Calculations on an iron–vacancy defect pair (Fe_Ga–Va_N) in wurtzite GaN (No. 186) (charge +3, spin 5/2, about C3v symmetry, nucleus: Fe with 4 N at 1.90 to 2.33 Å and 3 Ga at 2.71 Å, part of the defect and with the most spin) with r2SCAN on HSE06 geometries (remark: transition-metal guests' couplings missed their lab check; the orbital term is left out, and may be large) yield a ⁵⁷Fe Fermi contact coupling of 0.71 MHz and an iron-57 axial hyperfine constant (A∥ − A_iso)/2 of -0.43 MHz. With HSE06, we obtain for Fe on Al's site in α-Al2O3 (R-3c) (charge +1, spin 1, about C1 symmetry, nucleus: Fe with 6 O at 1.84 to 1.92 Å, part of the defect and with the most spin) (remark: transition-metal guests' couplings missed their lab check; the orbital term is left out, and may be large) a ⁵⁷Fe Fermi contact coupling of -14.5 MHz and an iron-57 axial hyperfine constant (A∥ − A_iso)/2 of 12.8 MHz. Calculations on iron at the zirconium position (Fe_Zr) in m-ZrO2 (charge +2, spin 3, about C1 symmetry, nucleus: Fe with 6 O at 1.80 to 2.21 Å, part of the defect and with the most spin) with DD-PBE0 on HSE06 geometries (remark: transition-metal guests' couplings missed their lab check; the orbital term is left out, and may be large) yield a ⁵⁷Fe Fermi contact coupling of -8.50 MHz and an iron-57 axial hyperfine constant (A∥ − A_iso)/2 of 2.33 MHz. Calculations on iron at the titanium position (Fe_Ti) in anatase TiO2 (No. 141) (charge -1, spin 5/2, about D2d symmetry, nucleus: Fe with 6 O at 1.98 to 2.04 Å, part of the defect and with the most spin) with PBEsol on HSE06 geometries (remark: transition-metal guests' couplings missed their lab check; the orbital term is left out, and may be large) yield a ⁵⁷Fe Fermi contact coupling of -16.4 MHz and an iron-57 axial hyperfine constant (A∥ − A_iso)/2 of 0.09 MHz. Calculations on a boron–iron defect pair (B_Si–Fe_i) in Si-I (charge 0, spin 3/2, about C3v symmetry, nucleus: Fe with 1 B at 2.26 Å and 9 Si at 2.40 to 2.81 Å, part of the defect and with the most spin) with DD-PBE0 on HSE06 geometries (remark: transition-metal guests' couplings missed their lab check; the orbital term is left out, and may be large) yield a ⁵⁷Fe Fermi contact coupling of -13.2 MHz and an iron-57 axial hyperfine constant (A∥ − A_iso)/2 of 2.52 MHz. With HSE06, we obtain for an iron interstitial (Fe_i) in 4H-SiC (4H polytype, charge +1, spin 3/2, about C3v symmetry, nucleus: Fe with 6 C at 2.08 to 2.37 Å and 6 Si at 2.15 to 2.48 Å, part of the defect and with the most spin) (remark: transition-metal guests' couplings missed their lab check; the orbital term is left out, and may be large) a ⁵⁷Fe Fermi contact coupling of -15.7 MHz and an iron-57 axial hyperfine constant (A∥ − A_iso)/2 of 3.26 MHz. Calculations on iron at the hafnium position (Fe_Hf) in m-HfO2 (charge -2, spin 2, about C1 symmetry, nucleus: Fe with 6 O at 2.09 to 2.32 Å, part of the defect and with the most spin) with PBEsol on HSE06 geometries (remark: transition-metal guests' couplings missed their lab check; the orbital term is left out, and may be large) yield a ⁵⁷Fe Fermi contact coupling of -18.6 MHz and an iron-57 axial hyperfine constant (A∥ − A_iso)/2 of 5.30 MHz. Calculations on iron at the silicon position (Fe_Si) in Si2N2O (No. 36) (charge -1, spin 5/2, about C1 symmetry, nucleus: Fe with 1 O at 1.82 Å and 3 N at 1.89 to 1.91 Å, part of the defect and with the most spin) with r2SCAN on HSE06 geometries (remark: transition-metal guests' couplings missed their lab check; the orbital term is left out, and may be large) yield a ⁵⁷Fe Fermi contact coupling of -12.5 MHz and an iron-57 axial hyperfine constant (A∥ − A_iso)/2 of -0.16 MHz.